Computed values

amorphous In-Ga-Zn oxide (In:Ga:Zn = 10:1:1), hydroxyl's O at interstitial H (charge +1) by r2SCAN with a full core hole (remark: such values missed their lab check; a learned potential made the glass; some sites aren't minima in HSE06; some sites include a lasting rearrangement of the glass) → spread (1 s.d.) of the shift in the centre of gravity of the O K-edge absorption among 28 sites 0.21 eV, average defect-induced shift in the spectral centroid of the O K edge, same atom with and without the defect, for the 6 absorbing sites bonded to 2 In 0.99 eV, shift in the centre of gravity of the O K-edge absorption with respect to the same atom in the absence of the defect, mean across the 7 sites with 2 In and 1 Zn bonded neighbours 0.95 eV, average defect-induced shift in the spectral centroid of the O K edge, same atom with and without the defect, for the 13 absorbing sites bonded to 3 In 1.02 eV